DFT results

With r2SCAN+U, we obtain for a random solid solution of Ba5V2.5Co2.5O14 (C2/m) an average vanadium–oxygen nearest-neighbour (NN) separation of 1.88 Å and an average cobalt–oxygen nearest-neighbour (NN) separation of 1.95 Å. With r2SCAN, we obtain for a random solid solution of YSi1−xCox (x = 0.5) (Cmcm) a ⟨dNN(Si–Si)⟩ of 2.43 Å, an average silicon–cobalt nearest-neighbour (NN) separation of 2.40 Å and a ⟨dNN(Co–Co)⟩ of 2.24 Å. With r2SCAN, we obtain for a random alloy of Zn0.125Mg0.875Al2O4 (Fd-3m) an average zinc–oxygen nearest-neighbour (NN) separation of 1.95 Å and an average magnesium–oxygen nearest-neighbour (NN) separation of 1.94 Å. Calculations on a random solid solution of Ir1−xAlx (x = 0.746) (Fm-3m) with r2SCAN yield a ⟨dNN(Ir–Ir)⟩ of 2.97 Å, an average iridium–aluminum nearest-neighbour (NN) separation of 2.67 Å and a ⟨dNN(Al–Al)⟩ of 2.80 Å. With r2SCAN, we obtain for a random solid solution of ScxMo1−xN (x = 0.625) (Fm-3m) an average scandium–nitrogen nearest-neighbour (NN) separation of 2.21 Å and an average molybdenum–nitrogen nearest-neighbour (NN) separation of 2.21 Å. With r2SCAN, we obtain for a random solid solution of ZnxMg1−xO (x = 0.933) (P6_3mc) an average zinc–oxygen nearest-neighbour (NN) separation of 1.97 Å and an average magnesium–oxygen nearest-neighbour (NN) separation of 1.96 Å. With r2SCAN, we obtain for a random solid solution of Lu2Ti0.5Sn1.5O7 (Fd-3m) an average titanium–oxygen nearest-neighbour (NN) separation of 1.96 Å and an average tin–oxygen nearest-neighbour (NN) separation of 2.04 Å. Calculations on a random solid solution of YTixAl1−xO3 (x = 0.5) (Pnma) with r2SCAN+U yield an average titanium–oxygen nearest-neighbour (NN) separation of 2.03 Å and an average aluminum–oxygen nearest-neighbour (NN) separation of 1.93 Å. Calculations on a random alloy of Ti0.9Zr0.1S3 (P21/m) with r2SCAN+rVV10 yield an average titanium–sulfur nearest-neighbour (NN) separation of 2.52 Å and an average zirconium–sulfur nearest-neighbour (NN) separation of 2.62 Å. With r2SCAN, we obtain for a random solid solution of SrZrxSn1−xO3 (x = 0.875) (Pnma) an average zirconium–oxygen nearest-neighbour (NN) separation of 2.10 Å and an average tin–oxygen nearest-neighbour (NN) separation of 2.07 Å. With r2SCAN, we obtain for a random solid solution of Cu2ZnSn0.75Ge0.25S4 (Pmn2_1) an average tin–sulfur nearest-neighbour (NN) separation of 2.43 Å and an average germanium–sulfur nearest-neighbour (NN) separation of 2.27 Å. Calculations on a random solid solution of LaTixGa1−xO3 (x = 0.75) (Pnma) with r2SCAN+U yield an average titanium–oxygen nearest-neighbour (NN) separation of 2.05 Å and an average gallium–oxygen nearest-neighbour (NN) separation of 2.00 Å. With r2SCAN, we obtain for a random solid solution of Ge1.5Si1.5N4 (P6_3/m) an average germanium–nitrogen nearest-neighbour (NN) separation of 1.83 Å and an average silicon–nitrogen nearest-neighbour (NN) separation of 1.74 Å. With r2SCAN, we obtain for a random solid solution of Zr3Si0.75As0.25 (P4_2/n) an average zirconium–silicon nearest-neighbour (NN) separation of 2.82 Å and an average zirconium–arsenic nearest-neighbour (NN) separation of 2.84 Å. Calculations on a random alloy of LuNi0.5Fe0.5O3 (Pnma) with r2SCAN+U yield an average nickel–oxygen nearest-neighbour (NN) separation of 1.99 Å and an average iron–oxygen nearest-neighbour (NN) separation of 1.99 Å. Calculations on a random solid solution of (SrxCa1−x)2CuO3 (x = 0.75) (Immm) with r2SCAN yield an average strontium–oxygen nearest-neighbour (NN) separation of 2.58 Å and an average calcium–oxygen nearest-neighbour (NN) separation of 2.51 Å.